PBEsol run on Li2MgGeS4 in I-4, no. 82 finished: formation energy = -1.1 eV/atom
r2SCAN run on TiIr2 in Cmmm, no. 65 finished: formation energy = -0.9 eV/atom
MS1 run on CrPt5 in P4/mmm, no. 123 (remark: doubtful) finished: formation energy = -0.1 eV/atom
PET-OMAD-S (machine-learned potential) run on BrI in F-43m, no. 216 (remark: doubtful: it includes the strain energy of another functional's geometry) finished: formation energy = 0.3 eV/atom; vs experimental value: BrI (orthorhombic, Cmc21): formation enthalpy -10 kJ/mol
PBEsol run on Ca3MgIn16 in Pm finished: formation energy = -0.2 eV/atom
HSE06 run on C8H4Cr2O8P2 in Cmce, no. 64 (remark: doubtful: it includes the strain energy of another functional's geometry) finished: formation energy = -0.5 eV/atom
MS1 run on HfNi4S4 in I-42m, no. 121 finished: formation energy = -0.4 eV/atom
PBEsol run on K2ZrTaS6 in Fm-3m finished: formation energy = -1.2 eV/atom
r2SCAN run on Ge5C in Fmmm, no. 69 finished: formation energy = 0.6 eV/atom
WC run on AuVS2 in R-3m finished: formation energy = -0.7 eV/atom
PBEsol run on ordered NaIn0.5Al0.5Te2 in I-4, no. 82 finished: formation energy = -0.6 eV/atom
WC run on Rb2Ag2HfSe4 in C222 (remark: doubtful: it includes the strain energy of another functional's geometry) finished: formation energy = -0.9 eV/atom
LDA run on Ga5AlSb3As3 in P3m1, no. 156 (remark: doubtful: it includes the strain energy of another functional's geometry) finished: formation energy = -0.2 eV/atom
PBEsol run on Ca2AgBiSe4 in P2/m, no. 10 finished: formation energy = -1.1 eV/atom
optPBE-vdW run on Pt4Si5 in I4/mmm, no. 139 (remark: doubtful: it includes the strain energy of another functional's geometry) finished: formation energy = 0.1 eV/atom
MACE-MPA-0 (machine-learned potential) run on Ba2Lu2O5 in Ima2 finished: formation energy = -3.3 eV/atom